According to r²SCAN+rVV10, K3AsBr6 [P21/c] has a cell volume per atom of 33 Å^3/atom.

According to r²SCAN, orthorhombic LiAl(CN2)2 [Pbcn] has an average net Bader charge per Li atom of 0.91 e, an average net Bader charge per Al atom of 2.56 e, an average net Bader charge per C atom of 1.82 e and an average net Bader charge per N atom of -1.78 e.

According to r²SCAN, tetragonal MgHfCuIn [P4mm] has an average interband ε₂ between 800 and 2500 nm of 38.

According to r²SCAN, monoclinic Fr2Na3H5 [C2/m] has a Bader volume averaged over Fr sites of 45.2 Å3, a Bader volume averaged over Na sites of 10.9 Å3 and a Bader volume averaged over H sites of 20.5 Å3.

At the r²SCAN+rVV10 level, tetragonal SrAgSb2 [P4/nmm] shows an interband ε2 at 3 eV of 6.2 and an interband ε2 at 5 eV of 6.8.

According to r²SCAN+rVV10, monoclinic CeSe2Cl2 [C2/m] has a hole effective mass along [101] of 0.89 m_0 and a hole effective mass along [10−1] of 8.2 m_0.

At the r²SCAN+rVV10 level, monoclinic K3ZrSe3 [C2/m] shows a me* (DOS) of 0.57 m_0, an electron effective density of states (Nc) at 300 K of 1.1e+19 per cm³, an energy of the next conduction band above the lowest one of 0.41 eV, a valence-band hole effective mass of 3.2 m_0, a valence band DOS mass of 5.0 m_0 and a valence band effective density of states Nv at 300 K of 2.8e+20 per cm³.

According to r²SCAN, monoclinic AuRhS2 [P2/c] has an average net Bader charge per Au atom of 0.18 e, an average net Bader charge per Rh atom of 0.63 e and an average net Bader charge per S atom of -0.40 e.